compound & functional & remark & result \\
\hline
amorphous (Ta₂O₅)₀.₈₆₉(TeO₂)₀.₁₃₁ & r²SCAN & a learned potential made the glass & static k value 18.6 \\
amorphous Ge₂₅As₁₁Te₃₅Se₂₉ & r²SCAN & a learned potential made the glass & static k value 17.8 \\
amorphous Si₆₅C₃₅ (at.%, density 2.462 g/cm³) & r2SCAN+rVV10 & a learned potential made the glass & Young's modulus E 170 GPa; average bond length d_avg 2.067 Å; formation energy 0.272 eV per atom; hydrostatic pressure -5.9 GPa \\
amorphous Ta71Al17Y12 oxide & r2SCAN with HSE06's shift & a learned potential made the glass & calculated Tauc-plot optical bandgap 4.83 eV; refractive index n at λ = 633 nm 1.987 \\
amorphous Zr56Al44 oxynitride with 44% N & r2SCAN+rVV10 & a learned potential made the glass & mass density ρm 4.631 g/cm^3; Young's modulus E 147 GPa; average cation coordination number 5.15; average bond length d_avg 2.045 Å; formation energy -2.55 eV per atom \\
amorphous 48.3Al₂O₃·24.1Sc₂O₃·27.6HfO₂ & r2SCAN with HSE06's shift & a learned potential made the glass & calculated Tauc-plot optical bandgap 5.79 eV; refractive index n at λ = 633 nm 1.872 \\
amorphous 60GeO₂·14.7SiO₂·5.3La₂O₃·20TeO₂ & r2SCAN with HSE06's shift & a learned potential made the glass & calculated Tauc-plot optical bandgap 4.55 eV; refractive index n at λ = 633 nm 1.793 \\
amorphous Ge₄₅Si₁₆Se₃₉ & r2SCAN with HSE06's shift & a learned potential made the glass; this method failed a lab check: Tauc gap, between like materials & calculated Tauc-plot optical bandgap 0.862 eV \\
amorphous Ni79Hf21 & r²SCAN & a learned potential made the glass & mass density ρm 11.11 g/cm^3; mean coordination number (MCN) 12.2; average bond length d_avg 2.596 Å; formation energy -0.262 eV per atom \\
amorphous W₅₈Fe₁₃B₂₉ & r²SCAN & a learned potential made the glass & mass density ρm 15.38 g/cm^3; mean coordination number (MCN) 11.7; average bond length d_avg 2.612 Å; formation energy 0.118 eV per atom \\
amorphous (Nb₂O₅)₀.₇₀₉(PbO)₀.₂₉₁ & r2SCAN+rVV10 & a learned potential made the glass & average cation coordination number 5.62; average bond length d_avg 2.055 Å; formation energy -2.70 eV per atom \\
amorphous Si₀.₆₇La₀.₂Zr₀.₁₃O₁.₀₅₁N₀.₅₆₆ & r2SCAN+rVV10 & a learned potential made the glass & mass density ρm 3.984 g/cm^3; Young's modulus E 105 GPa; average cation coordination number 4.84; average bond length d_avg 2.014 Å; formation energy -2.51 eV per atom \\
amorphous (SiO₂)₀.₉₇₄(Y₂O₃)₀.₀₂₆ & r2SCAN+rVV10 & a learned potential made the glass & mass density ρm 2.396 g/cm^3; Young's modulus E 67.9 GPa; average cation coordination number 4.08; average bond length d_avg 1.665 Å; formation energy -3.00 eV per atom \\
amorphous Si88Ca12 oxynitride with 17% N & r2SCAN with HSE06's shift & a learned potential made the glass & calculated Tauc-plot optical bandgap 6.07 eV; refractive index n at λ = 633 nm 1.599 \\
amorphous 48.1Bi₂O₃·51.9PbO & r²SCAN & a learned potential made the glass & static k value 25.8 \\
amorphous Ge₃₉Se₅₂.₅S₈.₅ & a learned potential & - & ρ_mass 4.170 g/cm^3; total atom concentration 34.64 atoms/nm³; average CN 2.778 \\
amorphous Ge₂₅Si₈Te₁₄.₁Se₅₂.₉ & a learned potential & - & ρ_mass 4.105 g/cm^3; total atom concentration 30.84 atoms/nm³; average CN 2.672 \\
amorphous Ge₃₇Te₂₆Se₃₇ & r²SCAN & a learned potential made the glass & static k value 15.3 \\
amorphous (ZrO₂)₀.₄(HfO₂)₀.₃(SiO₂)₀.₃ & r2SCAN+rVV10 & a learned potential made the glass & mass density ρm 5.700 g/cm^3; Young's modulus E 112 GPa; average cation coordination number 5.66; average bond length d_avg 2.018 Å; formation energy -3.44 eV per atom \\
amorphous 74.4SiO₂·12.8La₂O₃·9.3MgO·3.5K₂O & r2SCAN+rVV10 & a learned potential made the glass & mass density ρm 3.476 g/cm^3; Young's modulus E 71.0 GPa; average cation coordination number 4.94; average bond length d_avg 2.051 Å; formation energy -3.16 eV per atom \\
amorphous As₂₄Sb₁₄Se₆₂ & r2SCAN+D3 & a learned potential made the glass & calculated gap without tail states 1.35 eV \\
amorphous 47.7SiO₂·28SrO·20.7ZrO₂·3.6Al₂O₃ & r2SCAN with HSE06's shift & a learned potential made the glass & calculated Tauc-plot optical bandgap 5.66 eV; refractive index n at λ = 633 nm 1.701 \\
amorphous Ta55Nb39Zr6 oxide & r²SCAN & a learned potential made the glass & static k value 21.0 \\
amorphous Ge₇Sb₁₂Se₈₁ & r2SCAN with HSE06's shift & a learned potential made the glass; this method failed a lab check: Tauc gap, between like materials & calculated Tauc-plot optical bandgap 1.52 eV \\
amorphous 39.7La₂O₃·19Nb₂O₅·33.3ZrO₂·7.9HfO₂ & r2SCAN+rVV10 & a learned potential made the glass & mass density ρm 5.918 g/cm^3; Young's modulus E 89.1 GPa; average cation coordination number 6.61; average bond length d_avg 2.302 Å; formation energy -3.55 eV per atom \\
amorphous Al55Si45 oxynitride with 28% N & r2SCAN with HSE06's shift & a learned potential made the glass & calculated Tauc-plot optical bandgap 5.19 eV; refractive index n at λ = 633 nm 1.740 \\
amorphous (ZnO)₀.₈₈₉(In₂O₃)₀.₁₁₁ & r²SCAN & a learned potential made the glass & static k value 13.8 \\
amorphous La₀.₄₄Si₀.₃₆Ta₀.₁₃Al₀.₀₇O₁.₆₇₈N₀.₀₈₈ & r²SCAN & a learned potential made the glass & formation energy -3.214 eV per atom \\
amorphous 79.8SnO₂·12.4Ga₂O₃·7.9GeO₂ & r²SCAN & a learned potential made the glass & static k value 14.2 \\
amorphous In₅Ge₂₃Te₇₂ & r2SCAN with HSE06's shift & a learned potential made the glass; this method failed a lab check: Tauc gap, between like materials & calculated Tauc-plot optical bandgap 0.707 eV \\
amorphous Co₆₀Ta₁₁Cr₉B₂₀ & r²SCAN & a learned potential made the glass & mass density ρm 9.703 g/cm^3; mean coordination number (MCN) 12.0; average bond length d_avg 2.470 Å; formation energy 0.0129 eV per atom \\
amorphous (HfO₂)₀.₈₈₇(SiO₂)₀.₀₈₂(Al₂O₃)₀.₀₃₁ & r2SCAN with HSE06's shift & a learned potential made the glass & calculated Tauc-plot optical bandgap 5.62 eV; refractive index n at λ = 633 nm 2.020 \\